First-principles data

We ran DD-RSH-CAM on the Sb_S defect in Ge₄SeS₃ in P1̄, triclinic (chemically ordered alloy, 2i site, 3 Ge neighbors, mean bond length 2.44 Å) (remark: may be too deep; a charge may not be stable; this method missed its lab check) and found that its (+/0) defect level above the top of the valence band is 0.24 eV, its (+/0) defect level below the bottom of the conduction band is 1.33 eV, its (0/-) defect level above the top of the valence band is 0.45 eV and its (0/-) defect level below the bottom of the conduction band is 1.12 eV.
When the Pt_Al defect in α-aluminum(III) oxide in R3̄c, rhombohedral (global-minimum configuration found for each charge state) is calculated with HSE06 (remark: not checked against measurements), the (0/-) defect level above the top of the valence band is 4.79 eV, the pressure coefficient of the (0/-1) charge transition level with respect to the valence band edge is 22 meV/GPa and the pressure coefficient of the energy separation from the (0/-1) level up to the CBM is 30 meV/GPa.
We ran HISS on the P_Si-V_Ge associate in zinc blende SiGe (ordered-alloy cell, N↑ − N↓ equivalent to 0 μB with defect charge -1 and 1 μB with defect charge -2) (remark: the same atoms are lower as another defect; this method missed its lab check) and found that its (-/2-) defect level above the top of the valence band is 1.25 eV and its (-/2-) defect level below the bottom of the conduction band is 0.10 eV.
When interstitial Ar in In3AlAs4 in P-43m (an ordered alloy) is calculated with DD-RSH-CAM (remark: the carriers may be the host's own; a charge may not be stable; a lower state may be missing; spin-orbit coupling matters here, and is left out; this method missed its lab check), the (2+/0) defect level above the top of the valence band is 0.24 eV and the (2+/0) defect level below the bottom of the conduction band is 0.91 eV.
When the Wᵢ defect in orthorhombic diantimony triselenide in Pnma, orthorhombic is calculated with G₀W₀@r²SCAN + r²SCAN+rVV10 relaxation energies (remark: a lower state may be missing; spin-orbit coupling matters here, and is left out; less sure for a partly filled d or f shell; a charge may not be stable; not converged with the cell's size; not checked against measurements), the (3-/4-) defect level above the top of the valence band is 1.18 eV.
We ran HSE06 on the Mo_Ti defect in tetragonal strontium titanium trioxide (N↑ − N↓ equivalent to 1 μB at q = +1 and 2 μB at q = 0) (remark: depends on the cell's size; may include a distortion of the host itself) and found that its (+/0) defect level above the top of the valence band is 2.79 eV and its (+/0) defect level below the bottom of the conduction band is 0.57 eV.
We ran r²SCAN+rVV10 with HSE06 band edges on Pt on Pb's site in rock-salt PbSe in Fm-3m (remark: spin-orbit coupling matters here, and is left out; less sure for a partly filled d or f shell; a charge may not be stable; a lower state may be missing; this method missed its lab check) and found that its (2+/0) defect level above the top of the valence band is 0.20 eV and its (2+/0) defect level below the bottom of the conduction band is 0.52 eV.
We ran HSE06 on the Siᵢ defect in Ga₃AlP₄ in P4̄3m, cubic (ordered alloy) (remark: a lower state may be missing; the guest may have taken a host atom's site; this method missed its lab check) and found that its (4+/2+) defect level above the top of the valence band is 0.49 eV, its (4+/2+) defect level below the bottom of the conduction band is 1.80 eV, its (2+/0) defect level above the top of the valence band is 1.14 eV and its (2+/0) defect level below the bottom of the conduction band is 1.15 eV.
When Re on In's site in wurtzite InN in P63mc is calculated with DD-RSH-CAM + a hydrogenic model with r²SCAN's band mass (remark: an unsure finite-size correction; spin-orbit coupling matters here, and is left out; less sure for a partly filled d or f shell; this method missed its lab check), the (+/0) defect level above the top of the valence band is 0.68 eV and the (+/0) defect level below the bottom of the conduction band is 0.00 eV.
When the Lu_Hf-Sc_Hf associate in monoclinic hafnium(IV) oxide (global-minimum configuration found for each charge state) is calculated with HSE06 (remark: the pair may not be bound; its two charges lie on unlike sites or axes; not checked against measurements), the (0/2-) defect level above the top of the valence band is 0.97 eV, the pressure coefficient of the (0/-2) charge transition level with respect to the valence band edge is -3 meV/GPa and the pressure coefficient of the energy separation from the (0/-2) level up to the CBM is 3 meV/GPa.
When As on Ga's site in free-standing monolayer GaS is calculated with r²SCAN+rVV10 (remark: such values missed their lab check), the (0/-) defect level above the top of the valence band is 2.25 eV, the (0/-) defect level below the bottom of the conduction band is 0.55 eV, the charge-state transition energy E(0/-1) on the absolute vacuum scale is -4.24 eV, the (-/2-) defect level above the top of the valence band is 2.91 eV, the (-/2-) defect level below the bottom of the conduction band is -0.10 eV and the charge-state transition energy E(-1/-2) on the absolute vacuum scale is -3.59 eV.
When the in-layer Cu interstitial defect in free-standing ML 1T-PtSe₂ is calculated with dielectric-dependent range-separated hybrid r²SCAN (remark: the same atoms are lower as another defect; such values missed their lab check), the (+/0) defect level above the top of the valence band is 0.40 eV, the (+/0) defect level below the bottom of the conduction band is 2.08 eV, the charge-state transition energy E(+1/0) on the absolute vacuum scale is -6.04 eV, the (0/-) defect level above the top of the valence band is 1.44 eV, the (0/-) defect level below the bottom of the conduction band is 1.03 eV and the charge-state transition energy E(0/-1) on the absolute vacuum scale is -5.00 eV.
When the Li_Be-Hᵢ associate in alpha-beryllium monoxide (global-minimum configuration found for each charge state) is calculated with HSEsol (remark: not checked against measurements), the (+/0) defect level above the top of the valence band is 0.09 eV, the pressure coefficient of the (+1/0) charge transition level with respect to the valence band edge is 0 meV/GPa and the pressure coefficient of the energy separation from the (+1/0) level up to the CBM is 50 meV/GPa.
When the Fe_Ga-Ge_Ga associate in gallium mononitride (N↑ − N↓ equivalent to 5 μB at q = +1 and 4 μB at q = 0) is calculated with r²SCAN (remark: this method missed its lab check), the (+/0) defect level above the top of the valence band is 1.97 eV and the (+/0) defect level below the bottom of the conduction band is 0.40 eV.
We ran DD-RSH-CAM on the Ca_La defect in C-type lanthanum sesquioxide (24d Wyckoff site with 6 oxygen neighbors, average site–O distance 2.45 Å) (remark: r2SCAN misplaces the host's 4f levels; the host's gap may be too wide; this method missed its lab check) and found that its (2+/+) defect level above the top of the valence band is 1.39 eV, its (2+/+) defect level below the bottom of the conduction band is 4.83 eV, its (+/-) defect level above the top of the valence band is 2.00 eV and its (+/-) defect level below the bottom of the conduction band is 4.21 eV.
When As on W's site in free-standing monolayer 2H-WS2 is calculated with rev-vdW-DF2 (remark: such values missed their lab check), the (-/2-) defect level above the top of the valence band is 2.38 eV, the (-/2-) defect level below the bottom of the conduction band is -0.51 eV and the charge-state transition energy E(-1/-2) on the absolute vacuum scale is -3.55 eV.
We ran HSE06 on the V_F-V_F associate in calcium difluoride in Fm3̄m, cubic (global-minimum configuration found for each charge state) (remark: a doubtful electronic state; not checked against measurements) and found that its (+/0) defect level above the top of the valence band is 7.41 eV, its pressure coefficient of the (+1/0) charge transition level with respect to the valence band edge is 7 meV/GPa and its pressure coefficient of the energy separation from the (+1/0) level up to the CBM is 69 meV/GPa.
We ran DD-r²SCAN on the Si_Y defect in C-type yttrium sesquioxide (6-coordinate Y site, mean Y–O bond length 2.28 Å, spin-only moments 0 μB (charge -1) and 1 μB (charge -2), charge -2 in a higher-lying local minimum) (remark: it has rearranged away from the named sites; the host itself traps this carrier about as well) and found that its (-/2-) defect level above the top of the valence band is 6.34 eV and its (-/2-) defect level below the bottom of the conduction band is 0.47 eV.
When the Co_C defect in silicon carbodiimide nitride in Aea2, orthorhombic is calculated with r²SCAN with HSE06 band edges (remark: less sure for a partly filled d or f shell; the host's gap may be too narrow; this method missed its lab check), the (+/0) defect level above the top of the valence band is 1.14 eV, the (+/0) defect level below the bottom of the conduction band is 4.64 eV, the (0/-) defect level above the top of the valence band is 3.12 eV, the (0/-) defect level below the bottom of the conduction band is 2.65 eV, the (-/2-) defect level above the top of the valence band is 3.48 eV and the (-/2-) defect level below the bottom of the conduction band is 2.29 eV.
We ran HSE06 on the P_Si-Hᵢ associate in α-quartz silicon(IV) oxide (N↑ − N↓ equivalent to 1 μB at q = +1 and 0 μB at q = 0, higher-lying local minimum at q = +1) (remark: one charge is never the lowest (negative U)) and found that its (+/0) defect level above the top of the valence band is 2.52 eV and its (+/0) defect level below the bottom of the conduction band is 5.30 eV.
When the Cu_Zn-Ga_Zn associate in zinc monoxide (global-minimum configuration found for each charge state) is calculated with HSEsol (remark: not checked against measurements), the (+/0) defect level above the top of the valence band is 2.25 eV, the pressure coefficient of the (+1/0) charge transition level with respect to the valence band edge is 0 meV/GPa and the pressure coefficient of the energy separation from the (+1/0) level up to the CBM is 14 meV/GPa.
We ran r²SCAN on the P_Si-Si_Hf associate in hafnon (hafnium(IV) silicate) (global-minimum configuration found for each charge state) (remark: its two charges lie on unlike sites or axes; not checked against measurements) and found that its (0/-) defect level above the top of the valence band is 4.48 eV, its pressure coefficient of the (0/-1) charge transition level with respect to the valence band edge is 55 meV/GPa and its pressure coefficient of the energy separation from the (0/-1) level up to the CBM is -30 meV/GPa.
We ran HSE06 on the Feᵢ defect in Al₇BN₈ in Cm, monoclinic (ordered alloy) (remark: a lower state may be missing; less sure for a partly filled d or f shell; a charge may not be stable; the carriers may be the host's own; the host's gap may be too narrow; this method missed its lab check) and found that its (2-/3-) defect level above the top of the valence band is 4.93 eV and its (2-/3-) defect level below the bottom of the conduction band is 0.11 eV.
We ran HSE06 on As on Zn's site in zinc-blende ZnS in F-43m (remark: the host's gap may be too narrow) and found that its (+/0) defect level above the top of the valence band is 2.00 eV, its (+/0) defect level below the bottom of the conduction band is 1.38 eV, its (0/-) defect level above the top of the valence band is 2.70 eV and its (0/-) defect level below the bottom of the conduction band is 0.68 eV.